Computed values

1. HNMe2 adsorbed on bare bixbyite In2O3(111), coverage 0.56 per nm², intact: r2SCAN+rVV10 length of the shortest adsorbate-to-surface N-In bond 2.33 angstrom, largest Δr(C–N) upon adsorption 0.018 angstrom, largest Δr(C–H) upon adsorption -0.011 angstrom